Computed values

When a (10-11) slab of Cu2YMg4 (space group No. 166) (8.1 Å thick film) is calculated with HSE06 hybrid DFT, the DOS within ~0.2 eV of EF is 0.470 states/eV per atom.
When a (110) slab of Rh2WMg (space group No. 123) (6.1 Å thick film) is calculated with DFT-LDA, the DOS within ~0.2 eV of EF is 0.686 states/eV per atom.
We ran DFT (PBEsol) on a (110) slab of InRuSc2 (space group No. 123) (6.9 Å thick film) and found that its DOS within ~0.2 eV of EF is 0.906 states/eV per atom.
When a (11-20) thin film of ZnLa3N (with a thickness of about 11 Å, orientation given in the ordered crystal's own axes) is calculated with HSE06 hybrid DFT, the DOS within ~0.2 eV of EF is 0.648 states/eV per atom.
When a (10-10) slab of NiAs-type CoS (8.6 Å thick film) is calculated with MS-PBEl, the DOS within ~0.2 eV of EF is 0.647 states/eV per atom.
We ran DFT (PBEsol) on a (11-20) slab of Sn3In (space group No. 187) (8.2 Å thick film) and found that its DOS within ~0.2 eV of EF is 0.456 states/eV per atom.
We ran DFT-LDA on the (110) surface of VMo (space group Pm-3m) (6.4 Å film) and found that its DOS within ~0.2 eV of EF is 1.292 states/eV per atom.
We ran WC on a (110) slab of Ni2W (space group No. 71) (6.4 Å thick film) and found that its DOS within ~0.2 eV of EF is 0.763 states/eV per atom.
We ran vdW-DF3-opt2 on Cu5Si (space group No. 189) and found that its DOS within ~0.2 eV of EF is 0.320 states/eV per atom.
When a (100) slab of NiCo2Ta (space group No. 119) (7.2 Å thick film) is calculated with DFT (PBEsol), the DOS within ~0.2 eV of EF is 1.185 states/eV per atom, the spin polarization P close to the Fermi level is -33.94 % and the largest local spin magnetic moment μ_spin is 1.524 μB.
When a (11-20) slab of SnPdSe2 (space group No. 166) (7.9 Å thick film) is calculated with r2SCAN meta-GGA, the DOS within ~0.2 eV of EF is 0.574 states/eV per atom.
When a (10-10) slab of PbHgEu (space group No. 186) (17.2 Å thick film) is calculated with HSEsol (remark: doubtful), the DOS within ~0.2 eV of EF is 0.265 states/eV per atom.